DFT results

| formula | symmetry | functional | electron effective mass m* [mₑ] |
|---|---|---|---|
| ordered Mg0.25Cd0.75Se0.25S0.75 | R3m, rhombohedral | LDA | 0.14 |
| ordered BeCd0.5Zn0.5Se2 | R3m, rhombohedral | r2SCAN | 0.18 |
| Cd2AsI | I-42d | r2SCAN-L | 0.10 |
| LuHAt2 | P6_3/mmc, hexagonal | rVV10 | 0.51 |
| aluminium vanadate | F-43m, cubic | PBEsol | 3.31 |
| NbAg3S4 | I-43m, cubic | r2SCAN | 0.58 |
| ordered Ga2Si0.5Ge0.5Se | I-4, tetragonal | PBEsol+D3(BJ) | 0.05 |
| cesium hexachloroplumbate(IV) | P-3m1, trigonal | HISS+SOC | 0.76 |